Relaxed structures from a DFT study of P on Pt's site at the 1/2⟨110⟩ 60° dislocation in Pt (Fm-3m)

They can include metastable forms and reference structures, such as a clean host or a free molecule. Learned potentials proposed many of the starting structures, and made any amorphous part.

The defect in the dipole's cell (PPt629), relaxed in PBEsol with the first 423 atoms held:
630
Lattice="42.2779 0 -0.6929 1.1936 27.1104 0.6847 0 0 8.3149" pbc="T T T"
Pt 40.86 10.074 -0.264
Pt 42.398 12.442 -0.335
Pt 39.259 14.587 -0.259
Pt 14.929 1.365 -0.198
Pt 39.349 7.726 -0.17
Pt 36.134 9.88 -0.16
Pt 37.696 12.225 -0.211
Pt 41.211 3.319 -0.053
Pt 37.839 5.403 -0.083
Pt 34.557 14.402 -0.139
Pt 34.724 0.798 -0.013
Pt 39.685 1.034 0.012
Pt 36.293 3.096 -0.031
Pt 32.961 19.008 -0.016
Pt 28.44 18.987 0.079
Pt 30.981 21.285 0.077
Pt 6.497 8.136 0.16
Pt 23.827 19.183 0.162
Pt 19.104 19.406 0.208
Pt 25.807 21.382 0.175
Pt 20.867 21.591 0.25
Pt 27.601 23.53 0.167
Pt 3.283 10.302 0.276
Pt 32.673 23.462 0.268
Pt 22.611 23.738 0.27
Pt 1.832 7.935 0.397
Pt 19.376 26.111 0.375
Pt 3.902 3.552 0.641
Pt 0.425 5.613 0.55
Pt 34.325 25.638 0.584
Pt 2.385 1.282 0.67
Pt 5.384 5.79 0.67
Pt 7.409 1.505 0.841
Pt 36.349 21.351 0.757
Pt 37.831 23.591 0.782
Pt 42.799 23.824 0.782
Pt 39.347 25.862 0.753
Pt 41.306 21.53 0.872
Pt 39.896 19.208 1.022
Pt 40.049 12.33 1.115
Pt 41.607 14.702 1.062
Pt 38.444 16.842 1.143
Pt 12.444 1.446 1.191
Pt 9.064 3.68 1.159
Pt 41.734 7.829 1.162
Pt 38.498 9.97 1.181
Pt 36.91 14.479 1.191
Pt 14.135 3.605 1.255
Pt 40.266 5.507 1.277
Pt 10.762 5.854 1.346
Pt 36.963 7.631 1.253
Pt 13.284 8.148 1.343
Pt 33.757 16.672 1.294
Pt 35.228 19.006 1.259
Pt 37.2 0.908 1.405
Pt 42.171 1.156 1.377
Pt 38.747 3.204 1.353
Pt 8.763 8.133 1.436
Pt 30.706 18.963 1.42
Pt 2.049 26.11 1.411
Pt 7.009 26.345 1.436
Pt 10.299 10.499 1.458
Pt 11.866 12.784 1.473
Pt 13.451 15.044 1.499
Pt 8.742 15.061 1.545
Pt 15.062 17.283 1.539
Pt 10.327 17.362 1.539
Pt 26.149 19.072 1.509
Pt 7.154 19.589 1.536
Pt 28.346 21.308 1.51
Pt 3.893 21.74 1.505
Pt 8.726 21.892 1.52
Pt 30.121 23.47 1.534
Pt 5.439 24.047 1.453
Pt 5.625 10.413 1.583
Pt 7.17 12.741 1.56
Pt 4.032 14.919 1.631
Pt 5.595 17.263 1.58
Pt 21.477 19.298 1.577
Pt 2.381 19.417 1.591
Pt 16.719 19.502 1.596
Pt 11.931 19.631 1.558
Pt 33.658 21.317 1.557
Pt 23.322 21.483 1.603
Pt 13.566 21.857 1.617
Pt 25.098 23.625 1.606
Pt 10.327 24.161 1.561
Pt 4.186 8.041 1.68
Pt 0.937 10.184 1.742
Pt 2.468 12.557 1.679
Pt 0.869 17.07 1.684
Pt 18.426 21.693 1.653
Pt 20.14 23.853 1.695
Pt 15.229 24.049 1.711
Pt 11.971 26.372 1.709
Pt 16.908 26.219 1.792
Pt 2.878 5.714 1.933
Pt 1.406 3.435 2.005
Pt 35.275 23.471 2.022
Pt 4.893 1.414 2.082
Pt 36.84 25.73 2.113
Pt 41.839 25.987 2.124
Pt 6.46 3.672 2.175
Pt 40.326 23.708 2.189
Pt 42.273 19.314 2.337
Pt 38.853 21.428 2.261
Pt 42.398 12.442 2.437
Pt 40.791 16.959 2.449
Pt 9.943 1.492 2.474
Pt 40.859 10.074 2.507
Pt 39.259 14.587 2.513
Pt 37.541 19.102 2.509
Pt 14.929 1.365 2.573
Pt 8.079 5.824 2.644
Pt 39.349 7.726 2.602
Pt 36.134 9.88 2.612
Pt 37.696 12.225 2.561
Pt 34.557 14.402 2.632
Pt 36.102 16.73 2.608
Pt 36.293 3.096 2.741
Pt 41.211 3.319 2.719
Pt 11.615 3.668 2.662
Pt 37.839 5.403 2.688
Pt 13.394 5.828 2.683
Pt 34.724 0.798 2.759
Pt 39.685 1.034 2.783
Pt 11.017 8.177 2.773
Pt 12.629 10.482 2.798
Pt 14.214 12.732 2.826
Pt 32.961 19.008 2.756
Pt 30.98 21.285 2.848
Pt 2.986 23.939 2.84
Pt 4.534 26.236 2.789
Pt 6.497 8.136 2.932
Pt 7.97 10.47 2.898
Pt 9.519 12.784 2.899
Pt 15.803 14.967 2.87
Pt 11.096 15.078 2.904
Pt 17.423 17.193 2.923
Pt 7.96 17.331 2.938
Pt 12.695 17.344 2.923
Pt 28.44 18.987 2.851
Pt 23.827 19.183 2.934
Pt 4.767 19.512 2.939
Pt 9.541 19.634 2.925
Pt 25.807 21.382 2.947
Pt 1.466 21.637 2.916
Pt 6.312 21.83 2.886
Pt 11.142 21.902 2.95
Pt 27.601 23.53 2.939
Pt 7.883 24.131 2.87
Pt 9.486 26.403 2.935
Pt 3.283 10.302 3.048
Pt 4.817 12.664 3.001
Pt 6.387 15.004 2.968
Pt 3.231 17.173 3.01
Pt 19.104 19.406 2.98
Pt 14.325 19.58 2.967
Pt 20.867 21.591 3.021
Pt 15.994 21.783 3.035
Pt 32.672 23.462 3.04
Pt 22.611 23.738 3.042
Pt 12.779 24.121 3.044
Pt 1.679 14.814 3.077
Pt 17.681 23.958 3.103
Pt 19.376 26.111 3.147
Pt 1.832 7.935 3.169
Pt 14.443 26.308 3.173
Pt 0.425 5.613 3.322
Pt 2.385 1.282 3.441
Pt 3.902 3.552 3.412
Pt 5.385 5.79 3.442
Pt 34.325 25.638 3.356
Pt 36.348 21.351 3.529
Pt 39.347 25.862 3.524
Pt 7.409 1.505 3.613
Pt 41.306 21.53 3.643
Pt 37.831 23.591 3.554
Pt 42.799 23.824 3.553
Pt 41.607 14.702 3.833
Pt 39.896 19.208 3.794
Pt 9.064 3.68 3.931
Pt 41.734 7.829 3.933
Pt 40.049 12.33 3.886
Pt 38.444 16.842 3.915
Pt 12.444 1.446 3.963
Pt 14.135 3.605 4.027
Pt 40.266 5.507 4.048
Pt 36.963 7.631 4.025
Pt 38.498 9.97 3.953
Pt 36.91 14.479 3.962
Pt 35.228 19.006 4.031
Pt 42.171 1.156 4.149
Pt 38.747 3.204 4.125
Pt 10.763 5.854 4.118
Pt 13.284 8.148 4.114
Pt 33.757 16.672 4.065
Pt 37.2 0.908 4.177
Pt 8.763 8.133 4.208
Pt 10.299 10.499 4.23
Pt 11.866 12.784 4.245
Pt 30.706 18.963 4.192
Pt 5.439 24.047 4.225
Pt 2.049 26.11 4.182
Pt 7.009 26.345 4.208
Pt 7.17 12.741 4.331
Pt 13.451 15.044 4.271
Pt 8.742 15.061 4.316
Pt 15.062 17.283 4.311
Pt 10.327 17.362 4.311
Pt 26.149 19.072 4.281
Pt 21.477 19.298 4.349
Pt 7.153 19.589 4.308
Pt 11.931 19.631 4.33
Pt 28.345 21.308 4.282
Pt 33.657 21.317 4.329
Pt 3.893 21.74 4.277
Pt 8.726 21.892 4.292
Pt 30.12 23.47 4.306
Pt 10.327 24.161 4.332
Pt 5.625 10.413 4.355
Pt 2.468 12.557 4.45
Pt 4.032 14.919 4.403
Pt 5.595 17.263 4.352
Pt 2.381 19.417 4.362
Pt 16.719 19.502 4.367
Pt 23.322 21.483 4.375
Pt 18.426 21.693 4.425
Pt 13.566 21.857 4.389
Pt 25.097 23.625 4.377
Pt 4.186 8.041 4.452
Pt 0.937 10.184 4.514
Pt 0.869 17.07 4.456
Pt 20.14 23.853 4.467
Pt 15.229 24.049 4.482
Pt 11.971 26.372 4.48
Pt 16.908 26.219 4.564
Pt 2.878 5.714 4.705
Pt 1.406 3.435 4.777
Pt 35.275 23.471 4.794
Pt 4.894 1.414 4.854
Pt 6.46 3.672 4.947
Pt 36.84 25.729 4.884
Pt 41.839 25.987 4.895
Pt 38.853 21.428 5.033
Pt 40.325 23.708 4.96
Pt 42.273 19.314 5.109
Pt 9.943 1.492 5.246
Pt 42.398 12.442 5.208
Pt 40.791 16.959 5.22
Pt 14.929 1.365 5.345
Pt 40.859 10.074 5.279
Pt 37.696 12.225 5.332
Pt 39.259 14.587 5.284
Pt 37.541 19.102 5.281
Pt 11.615 3.668 5.433
Pt 8.079 5.824 5.416
Pt 39.349 7.726 5.373
Pt 36.134 9.88 5.384
Pt 34.557 14.402 5.404
Pt 36.102 16.73 5.38
Pt 34.724 0.798 5.53
Pt 36.293 3.096 5.513
Pt 41.211 3.319 5.491
Pt 37.839 5.403 5.46
Pt 13.394 5.828 5.455
Pt 11.017 8.177 5.545
Pt 32.961 19.008 5.528
Pt 39.685 1.034 5.555
Pt 12.629 10.482 5.569
Pt 14.214 12.732 5.597
Pt 15.803 14.967 5.641
Pt 28.44 18.987 5.622
Pt 30.98 21.285 5.62
Pt 2.986 23.939 5.612
Pt 7.883 24.131 5.642
Pt 4.534 26.236 5.56
Pt 6.497 8.136 5.703
Pt 7.97 10.47 5.67
Pt 9.519 12.784 5.67
Pt 6.387 15.004 5.739
Pt 11.096 15.078 5.675
Pt 17.423 17.193 5.695
Pt 7.96 17.331 5.71
Pt 12.695 17.344 5.695
Pt 23.827 19.183 5.705
Pt 4.767 19.512 5.711
Pt 9.541 19.634 5.697
Pt 14.325 19.58 5.739
Pt 25.806 21.382 5.718
Pt 1.465 21.637 5.688
Pt 6.312 21.83 5.658
Pt 11.142 21.902 5.722
Pt 27.6 23.529 5.711
Pt 9.486 26.403 5.706
Pt 3.283 10.302 5.819
Pt 4.817 12.664 5.772
Pt 1.679 14.814 5.848
Pt 3.231 17.173 5.782
Pt 19.104 19.406 5.751
Pt 20.867 21.591 5.793
Pt 15.994 21.783 5.807
Pt 32.672 23.462 5.812
Pt 22.61 23.738 5.813
Pt 12.779 24.121 5.815
Pt 1.832 7.935 5.94
Pt 17.68 23.958 5.875
Pt 19.376 26.111 5.919
Pt 14.443 26.308 5.944
Pt 0.425 5.613 6.093
Pt 34.325 25.638 6.127
Pt 2.385 1.282 6.213
Pt 3.902 3.552 6.184
Pt 5.385 5.79 6.213
Pt 36.348 21.351 6.3
Pt 37.831 23.591 6.326
Pt 42.799 23.824 6.325
Pt 39.347 25.862 6.296
Pt 7.409 1.505 6.384
Pt 41.306 21.53 6.415
Pt 41.607 14.702 6.605
Pt 39.896 19.208 6.565
Pt 12.444 1.446 6.735
Pt 9.064 3.68 6.702
Pt 41.734 7.829 6.705
Pt 38.498 9.97 6.725
Pt 40.049 12.33 6.658
Pt 36.91 14.479 6.734
Pt 38.444 16.842 6.686
Pt 14.135 3.605 6.798
Pt 40.266 5.507 6.82
Pt 36.963 7.631 6.797
Pt 33.757 16.672 6.837
Pt 35.228 19.006 6.802
Pt 37.2 0.908 6.948
Pt 42.171 1.156 6.921
Pt 38.747 3.204 6.897
Pt 10.762 5.854 6.889
Pt 13.284 8.148 6.886
Pt 8.763 8.133 6.98
Pt 10.299 10.499 7.002
Pt 11.866 12.784 7.017
Pt 13.451 15.044 7.042
Pt 30.706 18.962 6.963
Pt 3.893 21.74 7.048
Pt 5.439 24.047 6.996
Pt 2.049 26.11 6.954
Pt 7.009 26.345 6.979
Pt 5.625 10.413 7.126
Pt 7.17 12.741 7.103
Pt 8.742 15.061 7.088
Pt 5.595 17.263 7.123
Pt 15.062 17.283 7.083
Pt 10.327 17.362 7.083
Pt 26.149 19.072 7.053
Pt 21.477 19.298 7.12
Pt 2.381 19.417 7.134
Pt 16.719 19.502 7.139
Pt 7.153 19.589 7.08
Pt 11.931 19.631 7.101
Pt 28.345 21.308 7.054
Pt 33.657 21.317 7.101
Pt 23.322 21.483 7.147
Pt 8.726 21.892 7.063
Pt 30.12 23.47 7.078
Pt 25.097 23.625 7.149
Pt 10.327 24.161 7.104
Pt 4.186 8.041 7.224
Pt 2.468 12.557 7.222
Pt 4.032 14.919 7.174
Pt 0.869 17.07 7.227
Pt 18.426 21.693 7.196
Pt 13.566 21.857 7.16
Pt 20.14 23.853 7.239
Pt 0.937 10.184 7.286
Pt 15.229 24.049 7.254
Pt 16.908 26.219 7.336
Pt 11.971 26.372 7.252
Pt 1.406 3.435 7.549
Pt 2.878 5.714 7.477
Pt 4.893 1.414 7.625
Pt 35.275 23.471 7.566
Pt 6.46 3.672 7.718
Pt 40.325 23.708 7.732
Pt 36.84 25.729 7.656
Pt 41.839 25.987 7.667
Pt 38.853 21.428 7.804
Pt 42.273 19.314 7.88
Pt 9.943 1.492 8.018
Pt 40.791 16.959 7.992
Pt 37.541 19.102 8.053
Pt 11.615 3.668 8.205
Pt 8.079 5.824 8.187
Pt 13.393 5.828 8.227
Pt 36.102 16.73 8.152
Pt 11.017 8.177 8.317
Pt 12.629 10.482 8.341
Pt 4.533 26.236 8.332
Pt 7.97 10.47 8.442
Pt 14.214 12.732 8.369
Pt 9.519 12.784 8.442
Pt 15.803 14.967 8.413
Pt 11.096 15.078 8.447
Pt 6.312 21.83 8.429
Pt 2.986 23.939 8.384
Pt 7.883 24.131 8.414
Pt 4.817 12.664 8.544
Pt 6.387 15.004 8.511
Pt 17.423 17.193 8.467
Pt 7.96 17.331 8.482
Pt 12.695 17.344 8.467
Pt 4.767 19.512 8.483
Pt 9.541 19.634 8.468
Pt 14.325 19.58 8.511
Pt 1.465 21.637 8.46
Pt 11.142 21.902 8.493
Pt 9.485 26.403 8.478
Pt 1.679 14.814 8.62
Pt 3.231 17.173 8.554
Pt 15.994 21.783 8.578
Pt 17.68 23.958 8.647
Pt 12.779 24.121 8.587
Pt 14.443 26.308 8.716
Pt 29.762 0.766 -0.297
Pt 26.514 3.064 -0.329
Pt 28.166 5.274 -0.199
Pt 31.405 2.979 -0.142
Pt 33.009 5.248 -0.093
Pt 29.817 7.504 -0.129
Pt 25.005 7.623 -0.09
Pt 34.581 7.554 -0.108
Pt 26.658 9.836 -0.095
Pt 31.403 9.779 -0.106
Pt 21.949 10.048 -0.097
Pt 28.272 12.084 -0.065
Pt 32.983 12.081 -0.118
Pt 23.569 12.283 -0.034
Pt 29.859 14.351 -0.047
Pt 25.168 14.494 0.02
Pt 31.428 16.641 -0.036
Pt 20.487 14.743 0.067
Pt 26.768 16.722 0.056
Pt 22.11 16.966 0.125
Pt 29.291 25.69 0.225
Pt 27.292 0.822 1.006
Pt 22.36 1.018 1.033
Pt 17.405 1.258 1.141
Pt 28.95 3.011 1.135
Pt 24.056 3.172 1.061
Pt 19.121 3.393 1.141
Pt 25.732 5.343 1.128
Pt 20.873 5.539 1.146
Pt 30.59 5.232 1.245
Pt 15.93 5.752 1.243
Pt 27.379 7.53 1.24
Pt 22.629 7.712 1.191
Pt 35.339 12.139 1.226
Pt 32.247 0.739 1.258
Pt 33.848 3.01 1.325
Pt 35.42 5.311 1.311
Pt 32.192 7.505 1.279
Pt 17.9 7.945 1.253
Pt 29.021 9.778 1.285
Pt 33.768 9.811 1.261
Pt 24.292 9.891 1.291
Pt 19.611 10.163 1.294
Pt 25.916 12.138 1.338
Pt 30.624 12.057 1.299
Pt 32.208 14.356 1.296
Pt 14.958 10.407 1.366
Pt 21.23 12.39 1.366
Pt 16.558 12.636 1.41
Pt 27.511 14.389 1.374
Pt 22.826 14.613 1.431
Pt 29.096 16.653 1.397
Pt 18.148 14.86 1.469
Pt 24.441 16.836 1.479
Pt 19.771 17.083 1.528
Pt 26.806 25.768 1.613
Pt 31.792 25.648 1.719
Pt 21.849 25.991 1.711
Pt 24.828 0.917 2.385
Pt 29.76 0.765 2.476
Pt 19.879 1.134 2.471
Pt 26.497 3.096 2.457
Pt 21.577 3.259 2.479
Pt 23.297 5.428 2.485
Pt 31.401 2.979 2.631
Pt 16.638 3.509 2.584
Pt 28.152 5.273 2.565
Pt 18.421 5.65 2.579
Pt 29.792 7.499 2.642
Pt 20.27 7.83 2.598
Pt 33.004 5.248 2.678
Pt 34.577 7.552 2.662
Pt 15.577 8.061 2.682
Pt 26.635 9.797 2.664
Pt 31.397 9.774 2.662
Pt 21.95 10.039 2.663
Pt 17.285 10.292 2.711
Pt 28.27 12.08 2.705
Pt 32.982 12.08 2.652
Pt 23.572 12.263 2.732
Pt 29.862 14.355 2.723
Pt 31.428 16.642 2.735
Pt 18.897 12.514 2.772
Pt 25.168 14.489 2.787
Pt 20.488 14.738 2.837
Pt 26.768 16.723 2.825
Pt 22.11 16.961 2.894
Pt 29.291 25.69 2.998
Pt 24.327 25.874 3.044
P 25.131 7.848 3.138
Pt 27.288 0.834 3.775
Pt 22.365 1.019 3.806
Pt 24.055 3.187 3.832
Pt 25.679 5.446 3.841
Pt 17.406 1.259 3.914
Pt 28.947 3.019 3.908
Pt 19.122 3.395 3.915
Pt 20.883 5.543 3.919
Pt 22.714 7.706 3.91
Pt 32.247 0.74 4.029
Pt 30.583 5.237 4.017
Pt 15.934 5.752 4.014
Pt 32.189 7.505 4.046
Pt 27.41 7.557 4.013
Pt 17.908 7.948 4.02
Pt 33.768 9.811 4.03
Pt 35.339 12.139 3.997
Pt 33.848 3.011 4.096
Pt 35.42 5.312 4.081
Pt 29.033 9.791 4.054
Pt 24.303 9.965 4.07
Pt 19.617 10.165 4.067
Pt 14.958 10.407 4.138
Pt 30.628 12.06 4.067
Pt 25.923 12.173 4.107
Pt 21.235 12.389 4.138
Pt 27.513 14.402 4.143
Pt 32.209 14.357 4.067
Pt 16.558 12.636 4.181
Pt 22.827 14.615 4.2
Pt 18.148 14.861 4.24
Pt 29.097 16.655 4.168
Pt 24.441 16.838 4.249
Pt 19.772 17.084 4.299
Pt 26.806 25.771 4.385
Pt 31.792 25.648 4.49
Pt 21.85 25.992 4.484
Pt 29.763 0.767 5.246
Pt 24.832 0.921 5.154
Pt 19.886 1.139 5.242
Pt 26.497 3.113 5.216
Pt 21.595 3.275 5.249
Pt 28.154 5.29 5.337
Pt 23.307 5.436 5.284
Pt 18.421 5.653 5.349
Pt 31.404 2.981 5.402
Pt 16.64 3.51 5.356
Pt 33.007 5.249 5.448
Pt 29.813 7.508 5.424
Pt 34.578 7.554 5.433
Pt 20.275 7.833 5.359
Pt 31.406 9.779 5.434
Pt 21.958 10.046 5.44
Pt 32.984 12.082 5.423
Pt 25.024 7.659 5.458
Pt 15.578 8.061 5.452
Pt 26.681 9.881 5.463
Pt 17.286 10.293 5.482
Pt 28.279 12.101 5.478
Pt 23.57 12.289 5.516
Pt 18.898 12.518 5.543
Pt 29.862 14.356 5.495
Pt 31.428 16.642 5.507
Pt 25.166 14.504 5.562
Pt 20.488 14.743 5.608
Pt 26.769 16.728 5.598
Pt 22.111 16.964 5.666
Pt 29.29 25.692 5.769
Pt 24.328 25.875 5.816
Pt 27.294 0.825 6.541
Pt 22.361 1.019 6.576
Pt 24.059 3.172 6.606
Pt 17.409 1.259 6.685
Pt 28.952 3.021 6.674
Pt 19.126 3.395 6.685
Pt 25.741 5.351 6.689
Pt 20.872 5.542 6.692
Pt 32.248 0.739 6.801
Pt 30.594 5.237 6.788
Pt 15.927 5.751 6.785
Pt 32.207 7.508 6.822
Pt 27.414 7.559 6.805
Pt 22.625 7.728 6.752
Pt 17.896 7.946 6.789
Pt 29.041 9.794 6.831
Pt 33.771 9.815 6.803
Pt 19.618 10.168 6.835
Pt 30.631 12.062 6.841
Pt 35.34 12.14 6.769
Pt 32.208 14.357 6.84
Pt 33.849 3.011 6.868
Pt 35.42 5.313 6.853
Pt 24.299 9.953 6.855
Pt 14.958 10.407 6.909
Pt 25.919 12.176 6.885
Pt 21.232 12.398 6.91
Pt 27.513 14.404 6.918
Pt 29.097 16.654 6.941
Pt 16.558 12.636 6.953
Pt 22.824 14.63 6.977
Pt 18.148 14.862 7.012
Pt 24.443 16.843 7.023
Pt 19.772 17.085 7.071
Pt 26.805 25.768 7.155
Pt 31.792 25.648 7.262
Pt 21.849 25.993 7.255
Pt 24.827 0.91 7.927
Pt 19.886 1.139 8.015
Pt 21.599 3.278 8.02
Pt 16.638 3.509 8.127
Pt 23.317 5.442 8.055
Pt 18.412 5.648 8.122
Pt 20.234 7.83 8.131
Pt 15.576 8.06 8.224
Pt 17.286 10.291 8.253
Pt 18.896 12.517 8.314
Pt 24.326 25.873 8.587
